DFT results

Q: What does r2SCAN give for L10 AgAu [P4/mmm]?
A: The resistivity times mean free path along worst axis is 10.3 ×10⁻¹⁶ Ω m².

Q: What does r2SCAN give for HfRhIn [P-62m]?
A: The resistivity times mean free path along worst axis is 44.7 ×10⁻¹⁶ Ω m² and the spin polarisation of current is 29 %.

Q: What does r2SCAN give for tetragonal SrPd8Ga4 [I4/mmm]?
A: The resistivity times mean free path along worst axis is 17.4 ×10⁻¹⁶ Ω m².

Task: estimate the r2SCAN result for hexagonal Y2PtSi3 [P6/mmm].
Answer: resistivity times mean free path along worst axis 23.7 ×10⁻¹⁶ Ω m²

Task: estimate the r2SCAN result for orthorhombic Zn6InGa6 [Immm].
Answer: resistivity times mean free path along worst axis 11.5 ×10⁻¹⁶ Ω m²

Task: estimate the r2SCAN result for monoclinic Ca2PdScO6 [P2_1/c].
Answer: resistivity times mean free path along worst axis 62.1 ×10⁻¹⁶ Ω m² and spin polarisation of current -100 %

Q: What does r2SCAN give for tetragonal Ti5Fe4Ir [P4/mmm]?
A: The resistivity times mean free path along worst axis is 16.0 ×10⁻¹⁶ Ω m² and the spin polarisation of current is 65 %.

Q: What does r2SCAN give for In8GaBi2 [C2/m]?
A: The resistivity times mean free path along worst axis is 20.7 ×10⁻¹⁶ Ω m².

Task: estimate the r2SCAN+rVV10 result for Y4As3 [R-3m].
Answer: resistivity times mean free path along worst axis 54.8 ×10⁻¹⁶ Ω m²

Q: What does r2SCAN give for Ag3F5 [C2/m]?
A: The resistivity times mean free path along worst axis is 166 ×10⁻¹⁶ Ω m² and the spin polarisation of current is -100 %.

Task: estimate the r2SCAN result for SrZr5N7 [Cmcm].
Answer: resistivity times mean free path along worst axis 582 ×10⁻¹⁶ Ω m²

Task: estimate the r2SCAN result for orthorhombic NbWSi [Pnma].
Answer: resistivity times mean free path along worst axis 16.9 ×10⁻¹⁶ Ω m²

Q: What does r2SCAN give for tetragonal Au2PdAl [P4/mmm]?
A: The resistivity times mean free path along worst axis is 10.8 ×10⁻¹⁶ Ω m².

Q: What does r2SCAN give for orthorhombic MgPd4P2 [Cmmm]?
A: The resistivity times mean free path along worst axis is 26.8 ×10⁻¹⁶ Ω m².

Task: estimate the r2SCAN result for tetragonal Pd12Sn3As [P4/mmm].
Answer: resistivity times mean free path along worst axis 81.7 ×10⁻¹⁶ Ω m²

Q: What does r2SCAN give for monoclinic Hf2Ir3Zn2 [C2/m]?
A: The resistivity times mean free path along worst axis is 20.1 ×10⁻¹⁶ Ω m².

Task: estimate the r2SCAN result for rhombohedral Mn2NiPtSb2 [R3m].
Answer: resistivity times mean free path along worst axis 19.3 ×10⁻¹⁶ Ω m² and spin polarisation of current 80 %

Task: estimate the r2SCAN result for orthorhombic PdInSn [Fmmm].
Answer: resistivity times mean free path along worst axis 14.2 ×10⁻¹⁶ Ω m²

Q: What does r2SCAN give for CaNiSi [C2/m]?
A: The resistivity times mean free path along worst axis is 46.7 ×10⁻¹⁶ Ω m².

Task: estimate the r2SCAN result for tetragonal MgTa2Pd9 [P4/mmm].
Answer: resistivity times mean free path along worst axis 70.2 ×10⁻¹⁶ Ω m²

Q: What does r2SCAN give for LaMgPt2Al [I-4m2]?
A: The resistivity times mean free path along worst axis is 20.4 ×10⁻¹⁶ Ω m².

Task: estimate the r2SCAN+rVV10 result for orthorhombic Mg6IrBi2 [Immm].
Answer: resistivity times mean free path along worst axis 39.3 ×10⁻¹⁶ Ω m²

Q: What does r2SCAN give for rhombohedral Sr6Nb7O21 [R-3]?
A: The resistivity times mean free path along worst axis is 21.6 ×10⁻¹⁶ Ω m².

Q: What does r2SCAN give for Ba2PdO4 [I4/mmm]?
A: The resistivity times mean free path along worst axis is 252 ×10⁻¹⁶ Ω m² and the spin polarisation of current is 18 %.

Q: What does r2SCAN give for orthorhombic SrP5 [Pnma]?
A: The resistivity times mean free path along worst axis is 571 ×10⁻¹⁶ Ω m².

Q: What does r2SCAN give for orthorhombic Ti2TaNb [Cmcm]?
A: The resistivity times mean free path along worst axis is 7.57 ×10⁻¹⁶ Ω m² and the spin polarisation of current is 15 %.

Q: What does r2SCAN give for rhombohedral ScPtAl4Ge2 [R-3m]?
A: The resistivity times mean free path along worst axis is 65.8 ×10⁻¹⁶ Ω m².

Q: What does r2SCAN give for tetragonal Y2Ni4RuGe3 [P-4m2]?
A: The resistivity times mean free path along worst axis is 31.1 ×10⁻¹⁶ Ω m² and the spin polarisation of current is 41 %.

Task: estimate the r2SCAN result for tetragonal BaGaAl [P4/nmm].
Answer: resistivity times mean free path along worst axis 246 ×10⁻¹⁶ Ω m²

Q: What does r2SCAN give for rhombohedral Ca3Ni7Al2 [R-3m]?
A: The resistivity times mean free path along worst axis is 20.7 ×10⁻¹⁶ Ω m².

Q: What does r2SCAN give for hexagonal Mg2Al3B10 [P6/mmm]?
A: The resistivity times mean free path along worst axis is 26.0 ×10⁻¹⁶ Ω m².

Task: estimate the r2SCAN result for tetragonal Pd12Ag3Sb [P4/mmm].
Answer: resistivity times mean free path along worst axis 13.4 ×10⁻¹⁶ Ω m² and spin polarisation of current 1 %